Simulation summary

(100)-oriented GaPtZr4 surface (I422, tetragonal), thickness t = 13.3 Å by r2SCAN → DOS within ~0.2 eV of EF 1.067 states/eV per atom
(110)-oriented Zn2RuHf3 surface (P4/mmm, tetragonal), thickness t = 6.9 Å by r2SCAN → DOS within ~0.2 eV of EF 0.999 states/eV per atom
(11-20)-oriented In2Pd4LaMg surface (R-3m, rhombohedral), thickness t = 9.1 Å by HSE06 → DOS within ~0.2 eV of EF 0.417 states/eV per atom
(11-20)-oriented Zr3HfSb2P2 surface (P3m1, trigonal), thickness t = 9.5 Å by HSE06 → DOS within ~0.2 eV of EF 0.339 states/eV per atom